Calculated properties

HSE06 hybrid DFT run on yttrium fluorocarbonate (space group P-62c) finished: magnetic moment = 0.0 μB/atom
r2SCAN meta-GGA run on Mn2Si (space group I4/mmm) finished: magnetic moment = 0.0 μB/atom
r2SCAN meta-GGA run on cubic strontium fluoride (space group Fm-3m) finished: magnetic moment = 0.0 μB/atom
r²SCAN+rVV10 run on ScTi3N4 (space group Pm-3m) finished: magnetic moment = 0.0 μB/atom
r2SCAN meta-GGA run on Ba3Ag4As4 (space group Immm) finished: magnetic moment = 0.0 μB/atom
r²SCAN+rVV10 run on KLa5Se8 (space group I-4) finished: magnetic moment = 0.0 μB/atom
r²SCAN+rVV10 run on Mg2In2Te5 (space group P-3m1) finished: magnetic moment = 0.0 μB/atom
HSEsol run on α-magnesium sulfate finished: magnetic moment = 0.0 μB/atom
r2SCAN meta-GGA run on MnPt15Sc16O56 (space group R-3m) (remark: the magnetic order is undecided) finished: magnetic moment = 0.0 μB/atom
HSE06+D3 run on YIn7Sb24S48 (space group Cm) finished: magnetic moment = 0.0 μB/atom
r2SCAN meta-GGA run on FeIr5 (space group Cmmm) finished: magnetic moment = 0.0 μB/atom
r²SCANh run on Lu16O15Se8S (space group Cm) finished: magnetic moment = 0.0 μB/atom